formula  space group  case  functional  result
cubic IrTiAs  F-43m, No. 216  on the lattice of TiCoAs  PBEsol+DMFT  maximum PM-phase persistent d-shell moment 0.047 μB; max. instantaneous d moment 1.535 μB
tetragonal Mo2LaSi2C  P4/mmm, No. 123  -  PBEsol+DMFT  maximum PM-phase persistent d-shell moment 0.119 μB; max. instantaneous d moment 1.725 μB; ratio of the quasiparticle effective mass to the band mass 1.105
orthorhombic NiPtIrZr  Pmmm, No. 47  -  PBEsol+DMFT  maximum PM-phase persistent d-shell moment 0.220 μB; max. instantaneous d moment 1.049 μB; ratio of the quasiparticle effective mass to the band mass 1.406
NbHfB2  Amm2  -  PBEsol+DMFT  maximum PM-phase persistent d-shell moment 0.076 μB; max. instantaneous d moment 1.693 μB; ratio of the quasiparticle effective mass to the band mass 1.047
Gd2Co5IrPt4  Immm  -  PBEsol+DMFT  maximum PM-phase persistent d-shell moment 1.217 μB; max. instantaneous d moment 1.746 μB; ratio of the quasiparticle effective mass to the band mass 2.645
MnRu4Ga3  R-3m  on the lattice of MnCo4Ga3  PBEsol+DMFT  maximum PM-phase persistent d-shell moment 2.571 μB; max. instantaneous d moment 2.946 μB
tetragonal Co2LaGe2  I4/mmm, No. 139  -  PBEsol+DMFT  maximum PM-phase persistent d-shell moment 0.285 μB; max. instantaneous d moment 1.441 μB; ratio of the quasiparticle effective mass to the band mass 1.419
rhombohedral IrTi3Zr2  R-3m, No. 166  -  PBEsol+DMFT  maximum PM-phase persistent d-shell moment 0.168 μB; max. instantaneous d moment 1.633 μB; ratio of the quasiparticle effective mass to the band mass 1.137
rutile MoO2  P4_2/mnm, No. 136  +2.4% shear strain between [110] and [001]  PBEsol+DMFT  maximum PM-phase persistent d-shell moment 1.753 μB; max. instantaneous d moment 2.209 μB
rhombohedral Ni2Co2Ru  R-3m, No. 166  +0.8% biaxial strain in the (0001) plane  PBEsol+DMFT  maximum PM-phase persistent d-shell moment 1.013 μB; max. instantaneous d moment 1.704 μB; ratio of the quasiparticle effective mass to the band mass 2.390
cubic RhMn3  Pm-3m, No. 221  +2.25% biaxial strain in the (001) plane, other dimensions held  PBEsol+DMFT  maximum PM-phase persistent d-shell moment 1.619 μB; max. instantaneous d moment 2.588 μB; ratio of the quasiparticle effective mass to the band mass 3.421
rhombohedral CdNi2Ba  R-3m, No. 166  -  PBEsol+DMFT  maximum PM-phase persistent d-shell moment 0.092 μB; max. instantaneous d moment 0.907 μB; ratio of the quasiparticle effective mass to the band mass 1.391